Within RPBE, Ti at the Σ13 (510)[001] symmetric tilt grain boundary in bcc Mo (one solute atom per 0.76 nm²) (remark: only its sign in r2SCAN was checked against measurements) is found to have a ΔW<sub>sep</sub> per solute atom (Rice-Wang), solute at the most stable site of either fracture surface, negative for embrittlement of -0.06 eV. B at the Σ5 symmetric tilt grain boundary on the (210) plane with [001] tilt axis in fcc Cu (one solute atom per 0.86 nm²) was studied in RPBE (remark: only its sign in r2SCAN was checked against measurements), where its ΔW<sub>sep</sub> per solute atom (Rice-Wang), solute at the most stable site of either fracture surface, negative for embrittlement equals 0.53 eV.